| Formula | Symmetry | Case | Method | Remark | Result |
|---|---|---|---|---|---|
| Zn₅Se₄S | R3m, No. 160 | - | DFT-r2SCAN | - | effective mass of the hole polaron 0.91 mₑ |
| MgHg(SeO4)2 | C2/m | - | DFT-r2SCAN | - | magnitude of e²qQ/h at the Hg site 308 MHz; highest NQR transition frequency for Hg 158 MHz |
| Sc₂Mg₃Fe₂ | Cmmm, No. 65 | - | DFT-r2SCAN | - | maximum magnon velocity v_max 32 km/s; magnon velocity (minimum) 25 km/s |
| CuMnIrS4 | Imma | - | r²SCAN + spin-orbit coupling | - | MAE density 0.40 MJ/m³; magnetocrystalline anisotropy energy 0.29 meV per magnetic atom; magnetocrystalline anisotropy field μ₀H_A 3.4 T; magnetic hardness parameter √(K/(μ₀M_s²)) 2.37; theoretical maximum energy product 18 kJ/m³ |
| MgZr3Co4 | R-3m | - | r²SCAN + spin-orbit coupling | - | magnetocrystalline anisotropy field μ₀H_A 1.0 T |
| BaAg₂ZrS₄ | I222, No. 23 | - | r²SCAN+rVV10 | - | Ag a-axis RMS displacement at 298 K 0.165 angstrom; Ag rms displacement from equilibrium along b, ⟨u_b²⟩^(1/2), at 298 K 0.167 angstrom; rms vibrational amplitude of silver in the c direction at 298 K 0.181 angstrom; Ba a-axis RMS displacement at 298 K 0.137 angstrom; Ba rms displacement from equilibrium along b, ⟨u_b²⟩^(1/2), at 298 K 0.122 angstrom; rms vibrational amplitude of barium in the c direction at 298 K 0.111 angstrom |
| Ca₂Ni₁₅Cu₂ | R3̄m, No. 166 | - | r²SCAN + spin-orbit coupling | - | MAE density 0.42 MJ/m³; magnetocrystalline anisotropy energy 0.042 meV per magnetic atom; magnetocrystalline anisotropy field μ₀H_A 2.5 T; magnetic hardness parameter √(K/(μ₀M_s²)) 1.69; theoretical maximum energy product 37 kJ/m³ |
| Mo2O4(PO4) | P212121 | - | r²SCAN+U | - | Poisson ratio (ν) 0.10 |
| Ba₃CaSn₂O₉ | P3̄m1, No. 164 | - | DFT-r2SCAN | - | spin stiffness D 816 meV Å²; A_exch 2.9 pJ/m |
| Sc₅Ir₂In₄ | Pbam, No. 55 | Ir-193 Mossbauer data | DFT-r2SCAN | - | QS(Ir) 3.94 mm/s; iridium electric field gradient (V_zz) 24.1 ×10²¹ V/m²; quadrupole asymmetry parameter for iridium 0.61 |
| Ba₂BiMnS₅ | Cmc2₁, No. 36 | - | r²SCAN+rVV10 | - | Mn a-axis RMS displacement at 298 K 0.092 angstrom; Mn rms displacement from equilibrium along b, ⟨u_b²⟩^(1/2), at 298 K 0.112 angstrom; rms vibrational amplitude of manganese in the c direction at 298 K 0.122 angstrom; S a-axis RMS displacement at 298 K 0.103 angstrom; S rms displacement from equilibrium along b, ⟨u_b²⟩^(1/2), at 298 K 0.120 angstrom; rms vibrational amplitude of sulfur in the c direction at 298 K 0.121 angstrom |
| Mg₃V₂O₈ | R3̄m, No. 166 | Vac_O, Wyckoff site 18h, x = 0.15, y = 0.85, z = 0.58 | DFT-HSE06 | further charges may be stable | transition level ε(1+/2+) measured from the VBM 2.11 eV; transition level ε(1+/2+) measured down from the CBM 2.86 eV; transition level ε(0/1+) measured down from the CBM 1.53 eV |